HfNb7C2N6 [Pmm2] was studied in PET-OMat-S (machine-learned potential) (remark: without LO-TO splitting), where its highest zone-center phonon equals 643 cm⁻¹.
Within DFT-PBEsol, the cadmium zinc telluride CdZnTe2 [P3m1, #156] (remark: without LO-TO splitting) is found to have a highest zone-center phonon of 176 cm⁻¹.
Within DFT-PBEsol, HfSiS [P4/nmm, #129] ((001) in-plane biaxial strain of -1%) (remark: without LO-TO splitting) is found to have a highest zone-center phonon of 391 cm⁻¹.
Within PET-OMAD-S (machine-learned potential), the barium titanium molybdenum oxide Ba2TiMoO6 [P4/mmm, #123] (remark: without LO-TO splitting) is found to have a highest zone-center phonon of 543 cm⁻¹.
the calcium palladium arsenide CaPd2As2 [I4/mmm, #139] (-4.5% (001) biaxial strain, out-of-plane dimension fixed) was studied in DFT (r2SCAN) (remark: without LO-TO splitting), where its highest zone-center phonon equals 298 cm⁻¹.
Sn3Si5C4 [P3m1, #156] was studied in PET-OMat-S (machine-learned potential) (remark: without LO-TO splitting), where its highest zone-center phonon equals 797 cm⁻¹.
rock-salt titanium(III) nitride [Fm-3m, #225] (shear strain of +3.6% between the [110] and [001] directions) was studied in GFN1-xTB (tight binding) (remark: without LO-TO splitting), where its highest zone-center phonon equals 290 cm⁻¹.
Within DFT-PBE, the cadmium indium oxide Cd2InO [Cmcm, #63] (remark: without LO-TO splitting) is found to have a highest zone-center phonon of 358 cm⁻¹.